DFT results

r2SCAN+rVV10 gives NiCp2 adsorbed on hydroxylated anatase TiO2(001), with 4.7 terminal OH per nm² (coverage 0.78 per nm², intact) (remark: not checked against measurements; the gap nearly closes, so it's sensitive to the cell and method; the real surface's reconstruction is left out) an adsorbate binding energy Eb (more negative = stronger binding) of -0.72 eV.